When ordered Hf₀.₂₅Ti₀.₇₅O₂ (Cm) is calculated with DFT (r2SCAN), the unit-cell parameter a is 10.54 angstrom, the unit-cell edge length b is 3.845 angstrom, the unit-cell edge length c is 7.657 angstrom, the crystal density is 5.164 g/cc, the average nearest-neighbor distance is 1.943 angstrom and the cell angle beta (conventional cell) is 111.1 degrees.
When MgLaLuO4 (Aem2) is calculated with AM05, the calculated bandgap is 3.93 eV.
We ran hybrid DFT (HSE06) on Fe₂Ni (P3̄m1) and found that its volume is 12.2 Å3/atom.
We ran DFT-PBEsol on In₆AlN₃As₄ (R3m) and found that its electronic DOS in a window of about ±0.4 eV centered on the Fermi energy is 0.341 states/eV per atom.
When C₆H₁₀S₂ (P2₁/c) (under biaxial strain of +1.5% in the (001) plane, other dimensions fixed) is calculated with r2SCAN+rVV10, the calculated E_g (direct) is 3.698 eV.
When beta-NbPt₃ ((010) in-plane biaxial strain of -1.2%) is calculated with DFT (r2SCAN), the longest center-to-vertex distance in the Pt coordination polyhedron is 2.848 angstrom and the out-of-plane strain ε_⊥ for the (010) orientation is 1.038 %.
When VMo₂TaSe₈ (P3m1) is calculated with rev-vdW-DF2, the volume is 20.8 Å3/atom.
When Ni₃AgCu₂Al₂ (Pmmm) is calculated with DFT-PBEsol, the volume is 12.0 Å3/atom.
We ran DD-r2SCANH on SrSnZr₂O₆ (R3) and found that its calculated E_g (direct) is 4.973 eV.
When EuCa2Sn4 (Immm) is calculated with DFT (r2SCAN) (remark: without LO-TO splitting), the highest Γ-point phonon frequency is 195 cm^-1.
We ran hybrid DFT (HSE06) on Cd₃ZnS₂Te₂ (R3m) ((0001) in-plane biaxial strain of -0.5%) and found that its calculated E_g (direct) is 0.933 eV, its energy difference ΔE with respect to the unstrained lattice is 0.410 meV atom⁻¹ and its average in-plane stress (tensile positive) is -0.462 GPa.
When Au₂GeO₃ (P2₁/m) is calculated with rev-vdW-DF2, the electronic DOS in a window of about ±0.4 eV centered on the Fermi energy is 0.160 states/eV per atom.